Calculations on an unsaturated bond on a Ga atom bonded to three N atoms, close to the interface of SiO2 on the polar faces of Al0.25Ga0.75N (0.6 Å into the Al0.25Ga0.75N from interface 1, the metal face, (0001), of Al0.25Ga0.75N against SiO2, total charge 0, reaction: among the atoms of Ga-H + HCl, a step that breaks Ga-O, Ga-H and Cl-H and forms Al-Cl and H-H) with RPBE (remark: one path at one site in one model; an end point may not be fully relaxed; may include a change elsewhere in the stack; not checked against measurements) yield a reactant-state energy measured from the neutral passivated site and a gas-phase HCl molecule at infinite separation of 1.64 eV.